{"formula": "MoPd₃", "sg": "Pmm2", "xc": "EAM (force field)", "bulk modulus B [GPa]": 153}
{"formula": "ScRhS", "sg": "F-43m", "xc": "MACE-MPA-0 (machine-learned potential)", "heat of formation [eV/atom]": -0.90}
{"formula": "Pb₂SeTe", "sg": "P4/nmm", "case": "(001) in-plane biaxial strain of +2.4%", "xc": "hybrid DFT (HSE06)", "average volume per atom [Å³ per atom]": 33.5}
{"formula": "In2Ga2PAs3", "sg": "P3m1", "case": "at 4 GPa", "xc": "HSE12s", "theoretical electronic band gap [eV]": 0.84}
{"formula": "Ta2Ru3Al", "sg": "Cmmm", "xc": "OFR2", "electronic DOS in a window of about ±0.2 eV centered on the Fermi energy [states/eV per atom]": 0.643}
{"formula": "Pb₄Ta₂O₉", "sg": "P6₃/m", "xc": "DFT (PBEsol)", "remark": "doubtful", "hole eff. mass (directional harmonic avg.) [m_0]": 1.474}
{"formula": "PbMg4Se5", "sg": "Imm2", "xc": "DFT (r2SCAN)", "theoretical Eg (direct) [eV]": 2.062}
{"formula": "Mg2AuAs", "sg": "Fm-3m", "xc": "DFT (r2SCAN)", "lowest zone-centre optic mode frequency (negative when imaginary) [cm^-1]": 46.91}
{"formula": "La2Ag2O5", "sg": "C2/m", "case": "-4.5% biaxial strain in the (100) plane, other dimensions held", "xc": "MS0", "electronic DOS in a window of about ±0.2 eV centered on the Fermi energy [states/eV per atom]": 0.243}
{"formula": "BaIn₂O₄", "sg": "I4₁/amd", "case": "using the BaAu₂O₄ cell parameters", "xc": "r2SCAN+D3(BJ)-ATM", "remark": "without LO-TO splitting", "maximum zone-center phonon frequency (no LO-TO splitting) [cm^-1]": 624}
{"formula": "CaAuSb", "sg": "P63mc", "xc": "hybrid DFT (HSE06)", "elastic stiffness constant C33 [GPa]": 33.73, "elastic stiffness constant C44 [GPa]": 28.50, "Poisson's ratio νH in the Hill approximation": 0.243, "polycrystalline longitudinal sound velocity [km s⁻¹]": 3.278, "transverse sound velocity vt of the polycrystalline aggregate [km s⁻¹]": 1.910, "Debye temperature from elastic constants [K]": 215.3}
{"formula": "Ga₄NP₂Sb", "sg": "P3m1", "xc": "HISS", "elastic stiffness constant C33 [GPa]": 208.9, "elastic stiffness constant C44 [GPa]": 44.78, "Poisson's ratio νH in the Hill approximation": 0.297, "empirically predicted hardness HV [GPa]": 6.508, "polycrystalline longitudinal sound velocity [km s⁻¹]": 5.424, "transverse sound velocity vt of the polycrystalline aggregate [km s⁻¹]": 2.915}
{"formula": "NiPtAu₈", "sg": "P4/m", "xc": "hybrid DFT (HSE06)", "theoretical electronic band gap [eV]": 0.00}
{"formula": "InSbO₃", "sg": "R3m", "case": "under 1.5 GPa", "xc": "MS-B86bl", "average volume per atom [Å³ per atom]": 16.1}
{"formula": "SbO₂At", "sg": "Cmcm", "case": "(001) in-plane biaxial strain of -2%", "xc": "HSE06+D3(BJ)", "theoretical electronic band gap [eV]": 0.00}
{"formula": "Hg₇Se₅Te₂", "sg": "R3m", "xc": "DFT (r2SCAN)", "crystal density [g cm⁻³]": 7.806, "mean NN distance [angstrom]": 2.696, "a-axis length [angstrom]": 4.453, "lattice parameter c [angstrom]": 76.33, "mean distance d_avg of the 4 nearest atoms from the Hg site [angstrom]": 2.728}